| compound | symmetry | case | theory | remark | result |
|---|---|---|---|---|---|
| bare Ta(110) substrate | - | ordered monolayer of the thiol C11H24OS (R-SH → RS* + ½ H2, R = 11-hydroxyundecyl), areal density 5.21 nm⁻², 2-molecule supercell | r²SCAN+rVV10 on rev-vdW-DF2 geometries | this kind of calculation missed its lab check; such changes were mostly too negative | work function change upon coating -2.14 eV |
| GaN (P63mc) at a doping level of 1.2×10²¹ cm⁻³ (2.78% substitution of Ga by Al) | - | periodic doping, neutral charge state, lattice vectors held at pristine r2SCAN values, 3m symmetry at the dopant | r²SCAN | not checked against measurements | mean radius R1 of the first coordination shell of Al 1.895 Å; shortest nearest-neighbour bond length at the aluminum atom 1.893 Å; max. Al NN distance 1.899 Å; off-site displacement of the aluminum atom 0.00 Å; mean nearest-neighbour distance at the substitution site in the pristine host 1.948 Å |
| sixfold-coordinated site on ScF3(100) | - | ligand transfer F* + Hacac → acac* + HF, which hands acac to a top Sc atom (originally bonded to 6 F), surface area of 1.62 nm² per cell | HSE06-D3(BJ)//r²SCAN+rVV10 | not checked against measurements | initial-state adsorption energy E_ads (negative values indicate binding) -1.81 eV; reaction energy at infinite separation of both reactants and products -0.92 eV; energy of the adsorbed product state with respect to the separated reactants -1.17 eV; desorption energy (E_des) of the gas-phase product 0.25 eV |
| Zr on Si's site near the interface of Hf0.5Zr0.5O2/SiO2 on Si(001) | - | interface 4 between the lower (001) face of Si and amorphous SiO2, 2.5 Å into the SiO2, 4 O nearest neighbours | HSE06 | one site in one model | spin-only total magnetic moment of the supercell, charge state 0 0.00 μB; nearest-neighbor distance of the Zr atom, to O, charge state 0 1.913 Å; intrinsic atomic orbital (IAO) partial charge of Zr in charge state 0 1.65 e |
| (111) surface of β-PbF2 | - | reaction Pb* + 2 F* + HCOOH(g) → Pb vacancy + PbF(HCOO)(g) + HF(g) at a top Pb atom (originally bonded to 7 F), surface area of 1.35 nm² per cell | RPBE//r²SCAN+rVV10 | r2SCAN+rVV10 missed its lab check on which materials etch; may include a rearrangement of the surface; the vacancy's form may be peculiar to r2SCAN+rVV10 | overall reaction energy, normalized per atom removed 2.83 eV |
| layer of N adatoms on Al/Ni-terminated NiAl(110) | - | 10.0 N atoms per nm² | RPBE on rescaled rev-vdW-DF2 geometries | the same calculation in rev-vdW-DF2 missed its lab check on pure metals; the layer reconstructs the surface, and other reconstructions may be lower; metastable, as a structure with a displaced host atom lies over 1 eV lower | mean adsorption energy per N atom, N taken from gaseous NH3 minus 3/2 H2, negative if exothermic 1.31 eV |
| copper | #225 | Ni-P pair (Ni on Cu's site and P on Cu's site), 108 atoms in the defect-free supercell | PBEsol on rescaled r²SCAN geometries | the same calculation in r2SCAN missed its lab check on indium's pairs in Cu and Ag | maximum binding energy among the configurations examined (attraction positive) 0.147 eV |
| adsorbate-free Al(111) | - | N atom (bonded to 2 H and N) of intact adsorbed N2H4, coverage 0.91 × 10¹⁴ cm⁻² | RPBE ΔSCF on r²SCAN+rVV10 geometries | not checked against measurements | N 1s CLS (reference: N bonded to 2 H and N in N2H4 gas, adsorbate-free surface WF added) -1.76 eV |
| outward F diffusion at Ru(10-11) | - | 1.5 F/nm², most stable site at 2.15–4.3 Å depth → most stable site at depth ≤ 2.15 Å | RPBE on rescaled rev-vdW-DF2 geometries | not checked against measurements; metastable, as a structure with a displaced host atom lies lower; the saddle leads to a state with a displaced host atom | overall activation energy (no ZPE) 0.56 eV |
| ordered In0.25Al0.75As | #215 | substitutional Ir impurity at the In site, chemically ordered alloy, elemental reservoirs (Δμi = 0 for all species) | HSE06 | a hybrid suits this metal reservoir poorly; not checked against measurements | E_f(q = -3, EF = E_VBM) 7.74 eV |
| alumina | #167 | (10-11) slab, corundum-type structure, 15.7 Å slab, with a stepped cut in a cell of 5.13 × 8.46 Å at 95° | r²SCAN | may be a surface state | ionization potential (IP) of the highest occupied state 7.78 eV |
| Zn interstitial in a-Ru50Zr50 | - | atom relaxed after insertion at the largest voids, unweighted mean over sites | PBEsol on r²SCAN geometries | the same calculation in r2SCAN missed its lab check; a learned potential made the glass; single hops understate the barrier to diffusion | Em of the easiest single hop 0.82 eV |
| monoclinic zirconia | #14 | Cl–H defect pair (Cl_O–H_i), charge +1, spin 1/2, on the O site with 3 Zr at a mean 2.09 Å, about C1 symmetry, nucleus: O with 4 Zr at 2.15 to 2.25 Å, 2.17 Å from the atom with the most spin | HSE06 | this charge is never the stable one | Fermi contact hyperfine coupling a_iso of ¹⁷O 0.29 MHz; electron–nuclear dipolar coupling constant T for ¹⁷O (A∥ = A_iso + 2T) -3.14 MHz; ¹⁷O NQCC -1.10 MHz; EFG asymmetry (Vxx − Vyy)/Vzz 0.48; Voronoi atomic spin population ρ 0.038 electrons; PAW-sphere p spin population of the atom 0.004 electrons |
| hexagonal La2O3 | P-3m1 | F on O's site next to a vacancy of O, charge -1, spin 1, on the O site with 6 La at a mean 2.73 Å and the O site with 4 La at a mean 2.39 Å, about Cs symmetry, nucleus: La with 7 O at 2.32 to 2.75 Å, 6.62 Å from the atom with the most spin, mean of 2 alike | PBEsol on HSE06 geometries | hardly checked against measurements for such a metal; the orbital term is left out, and may be large; the isotropic part lacks core polarization | A_iso(¹³⁹La) 8.52 MHz; b(¹³⁹La) (A∥ = a_iso + 2b) -0.17 MHz |
| F-43m AlP with [Si_Al] = 1.5×10²¹ cm⁻³ (6.25% of Al sites) | - | neutral dopants on a regular lattice, r2SCAN cell of the dopant-free crystal, SOC off | r²SCAN | the same calculation in HSE06 missed its lab check | calculated Eg(charged) − Eg(neutral) for the undoped host with as many extra electrons in jellium -0.021 eV; optical effective mass for the same electron doping modelled by a uniform neutralising background instead of dopants 0.455 m_e; intraband plasma frequency of the pure host at equal electron doping with a homogeneous neutralizing background 2.15 eV |
| antiparallel-stacked CaI2 bilayer (interlayer sliding, AbC AcB → AbC BaC) | - | site order: bottom to top, uppercase = anion | r²SCAN+rVV10 | not checked against measurements | monolayer 2D elastic constant C11 20.8 N/m; monolayer 2D elastic constant C12 4.2 N/m |